Computed values

According to DFT (r2SCAN), Fe₃Pt₄Cu (space group P4/mmm) has a volume of 13.8 Å3/atom.